MACE-MPA-0 (machine-learned potential) predicts that Mg2CdPr (Fm-3m) has an energy of mixing from Mg3Pr and Cd3Pr in the Fm-3m structure of 4.961 meV/atom, a Poisson's ratio (Hill average) of 0.231, a longitudinal speed of sound in a polycrystal of 3.885 km/s, a transverse speed of sound in a polycrystal of 2.299 km/s and an elastic Debye temperature of 262.5 K.